With PBE+D3(BJ), we obtain for a sheet of TiSe2 (bilayer, 0° twist, Se over deeper-lying Se) a work function Φ of 5.35 eV.

With LDA, we obtain for a sheet of NbNBr (bilayer, 180° twist, Br on top of Br) (remark: doubtful) a work function Φ of 5.00 eV.

Calculations on a sheet of FeBr2 (bilayer, parallel stacking, Br over Br) with LDA yield a work function Φ of 5.38 eV.

With PBE+D3(BJ), we obtain for a sheet of VAsBr (2L, parallel, top-layer As over bottom-layer Br) (remark: doubtful) a work function Φ of 4.05 eV.

With LDA, we obtain for a sheet of ZrTiBr2 (two layers, parallel, Br over a hollow) (remark: doubtful) a work function Φ of 4.42 eV.

With SCAN, we obtain for a sheet of NbSe2 (two layers, turned 180°, Se over a hollow) a work function Φ of 5.69 eV.

With PBE+D3(BJ), we obtain for a sheet of TaSe2 (bilayer, 180° twist, Se on top of Se) a work function Φ of 5.39 eV.

With PBE+D3(BJ), we obtain for a sheet of NbS2 (bilayer, parallel stacking, S over S) a work function Φ of 6.08 eV.